Calculated properties

compound	symmetry	case	method	remark	result
InGaSSe	R3m	two-dimensional structure, 2 monolayers	PBE+D3(BJ)	-	hole effective mass (harmonic mean over directions) 2.619 mₑ
ScAuGe	F-43m	-	r²SCAN	-	hole effective mass (harmonic mean over directions) 0.222 mₑ; Hill-averaged shear modulus G_H 45.89 GPa; VRH Young's modulus 120.6 GPa; elastic constant C11 146.8 GPa; elastic constant C12 88.68 GPa; elastic constant C44 62.35 GPa
Cs3LaLu2S6	C2/m	-	r²SCAN	-	hole effective mass (harmonic mean over directions) 0.645 mₑ; mixing energy relative to CsLuS2 and CsLaS2 in the R-3m structure 11.99 meV/atom
ordered GaP0.4As0.6	Imm2	-	GLLB-SC	-	hole effective mass (harmonic mean over directions) 0.188 mₑ
In2AlGaO6	R3	-	PBEsol	doubtful	hole effective mass (harmonic mean over directions) 1.800 mₑ
GaAl5AsP5	Pmm2	-	LDA	-	hole effective mass (harmonic mean over directions) 0.317 mₑ
2H-WTe2	-	-	rev-vdW-DF2	doubtful	hole effective mass (harmonic mean over directions) 0.480 mₑ
ordered Si2.25Ge0.75N4	P1	-	PBE	-	hole effective mass (harmonic mean over directions) 1.469 mₑ
In2Ga2P3As	Amm2	-	WC	-	hole effective mass (harmonic mean over directions) 0.116 mₑ
ordered GeS0.5Se0.5	Pmc21	two-dimensional structure, 2 monolayers	PBEsol	-	hole effective mass (harmonic mean over directions) 0.433 mₑ
Al3P2As	P3m1	-	LDA	-	hole effective mass (harmonic mean over directions) 0.302 mₑ
Al3Ga3As4Sb2	Cm	-	PBE	-	hole effective mass (harmonic mean over directions) 0.107 mₑ; mixing energy relative to Ga3As2Sb and Al3As2Sb in the Imm2 structure 2.880 meV/atom